{"formula": "ML MoS2 channel with a Zr0.6Hf0.4O2 dielectric", "xc": "r2SCAN with hybrid band edges", "remark": "a learned potential made the glass; this method failed its lab check", "conduction band offset (barrier for electrons) [eV]": 2.034, "valence band offset (barrier for holes) [eV]": 1.511}
{"formula": "IrO2(100) [P42/mnm] on top of Si2N2O(010) [Cmc21]", "xc": "r2SCAN+rVV10 with HSE06 band edges", "remark": "this method failed a lab check: a barrier's change between two metals on one substrate", "φBn [eV]": 5.07, "φBp [eV]": 1.58}
{"formula": "interface between WSi2(110) and Si(001)", "xc": "HSE06", "remark": "an idealized interface; the same calculation in r2SCAN failed its lab check", "Schottky barrier height for electrons [eV]": 0.83, "Schottky barrier height to p-type material, φBp [eV]": 0.32}
{"formula": "ML WSe2 supported on TiN(110)", "xc": "r2SCAN+rVV10 with HSE06 band edges", "remark": "this method failed a lab check: a barrier's change between two contacts, against spectra", "φBn [eV]": 0.429, "φBp [eV]": 1.321}
{"formula": "TaPt2/diamond(100) interface", "xc": "r2SCAN with HSE06 band edges", "remark": "this method failed its lab check", "φBn [eV]": 4.18, "φBp [eV]": 1.12}
{"formula": "VIr3(110) [Pm-3m] on top of CuInS2(110) [I-42d]", "xc": "r2SCAN+rVV10 with HSE06 band edges", "remark": "this method failed a lab check: a barrier's change between two metals on one substrate", "φBn [eV]": 0.15, "φBp [eV]": 1.04}
{"formula": "PtSi on CdZnTe2(110)", "xc": "r2SCAN with HSE06 band edges", "remark": "this method failed a lab check: a barrier's change between two contacts on one III–V crystal; this method failed a lab check: a barrier's change between two nitrides or other such compounds on Si or Ge", "φBn [eV]": 0.74, "φBp [eV]": 0.73}
{"formula": "TiAl(101) on a Ti-ended CaTiO3(010) (orthorhombic perovskite structure) substrate", "xc": "r2SCAN+rVV10 with HSE06 band edges", "φBn [eV]": 0.21}
{"formula": "P4/mmm TaRu(111) on P4mm PbTiO3(100)", "xc": "r2SCAN+rVV10 with HSE06 band edges", "remark": "this method failed a lab check: a barrier's change between two metals on one substrate", "φBn [eV]": 0.50, "φBp [eV]": 2.36}
{"formula": "Cu2GeTe3(010) [Imm2] on top of GaSb(110) [F-43m]", "xc": "r2SCAN+rVV10 with HSE06 band edges", "remark": "this method failed a lab check: a barrier's change between two metals on one substrate", "φBn [eV]": 0.77, "φBp [eV]": -0.15}
{"formula": "Ti(0001) on a Li2SiO3(100) (lithium metasilicate structure) substrate", "xc": "r2SCAN+rVV10 with HSE06 band edges", "φBn [eV]": 1.72}
{"formula": "Ta2Si/AlN(10-10) interface", "xc": "r2SCAN with HSE06 band edges", "remark": "this method failed its lab check", "φBn [eV]": 2.64, "φBp [eV]": 2.97}
{"formula": "ScB2/Si(110) interface", "xc": "r2SCAN with HSE06 band edges", "remark": "this method failed its lab check", "φBn [eV]": 0.50, "φBp [eV]": 0.61}
{"formula": "Ti2Cu3 on Ge(110)", "xc": "r2SCAN with HSE06 band edges", "remark": "this method failed its lab check", "φBn [eV]": 0.55, "φBp [eV]": 0.10}
{"formula": "Ta(110) on a BaWO4(001) (scheelite structure) substrate", "xc": "r2SCAN+rVV10 with HSE06 band edges", "φBn [eV]": 1.74}
{"formula": "Ba on α-Ga2O3(0001)", "xc": "r2SCAN with HSE06 band edges", "remark": "this method failed its lab check", "φBn [eV]": -0.29, "φBp [eV]": 4.92}